Calculated properties

mBEEF predicts that the (110) surface of Pb3Sn3SeTe5 (space group P2/m) (7.7 Å film) (remark: doubtful: it includes the strain energy of another functional's geometry) has a surface energy of 0.24 J/m².
PBEsol gives the (100) facet of Cu$_2$CdSiS$_4$ (space group I$\bar{4}$2m, #121) (13.5 Å film) a surface energy of 0.89 J/m².
vdW-DF3-opt1 predicts that the (001) facet of CsF$_2$ (space group I4/mmm, #139) (17.8 Å film) (remark: doubtful: it includes the strain energy of another functional's geometry) has a surface energy of 0.24 J/m².
PBEsol gives the (10$\bar{1}$0) facet of Sc$_2$Pt$_3$Sn (space group P$\bar{3}$m1, #164) (11.9 Å film) a surface energy of 1.32 J/m².
PET-OMat-S (machine-learned potential) gives the (110) facet of TmNiSb (space group F$\bar{4}$3m, #216) (6.6 Å film) a surface energy of 1.26 J/m².
PBEsol gives the (100) surface of W2RuNi (space group I4/mmm) (5.7 Å film) a surface energy of 3.49 J/m².
PET-OMat-S+D3(BJ) (machine-learned potential) predicts that the (010) facet of KBr$_3$ (space group P$\bar{1}$, #2) (12.3 Å film) has a surface energy of 0.14 J/m².
r2SCAN gives the (11-20) surface of In3AlN3P (space group P3m1) (3.5 Å film) a surface energy of 0.58 J/m².
SevenNet-l3i5 (machine-learned potential) gives the (101) facet of Ti$_4$Ru$_5$Ge (space group P4/mmm, #123) (9.0 Å film) a surface energy of 2.16 J/m².
PBEsol predicts that the (11$\bar{2}$0) facet of CuZnAs (space group P6$_3$mc, #186) (4.1 Å film) has a surface energy of 0.52 J/m².
HSE06 gives the (110) facet of LiPdH (space group P4/mmm, #123) (9.7 Å film) (remark: doubtful: it includes the strain energy of another functional's geometry) a surface energy of 0.84 J/m².
rev-vdW-DF2 predicts that the (001) facet of La$_2$PtPd$_2$ (space group Immm, #71) (8.0 Å film) (remark: doubtful: it includes the strain energy of another functional's geometry) has a surface energy of 1.52 J/m².
HSE06 predicts that the (110) facet of LaYAgZn (space group F$\bar{4}$3m, #216) (10.3 Å film) (remark: doubtful: it includes the strain energy of another functional's geometry) has a surface energy of 0.92 J/m².
MACE-MPA-0 (machine-learned potential) predicts that the (110) surface of CdO (space group I4/mcm) (10.8 Å film) has a surface energy of 0.52 J/m². As measured, CdO (Fm-3m) has a mean surface energy of 0.5 J/m² (rough surface enthalpy from heat of dissolution of powder, heat of solution calorimetry).
PBEsol gives the (11$\bar{2}$0) facet of SrAu$_6$Si (space group R$\bar{3}$m, #166) (10.1 Å film) a surface energy of 1.03 J/m².
PET-OMat-S (machine-learned potential) gives the (010) facet of orthorhombic BeSiN$_2$ (11.5 Å film) a surface energy of 2.39 J/m².